## gaseous Pt(CO)3(SMe2), name: tricarbonyl(dimethyl sulfide)platinum
ωB97M-V//ωB97X-D3(BJ) results
Pt 5d AO contribution to the ionized MO (vertical ionization): 38 %
S 3p AO contribution to the ionized MO (vertical ionization): 33 %
C 2p AO contribution to the ionized MO (vertical ionization): 11 %
O 2p AO contribution to the ionized MO (vertical ionization): 7 %
RMS radius of the vertically ionized orbital: 2.1 Å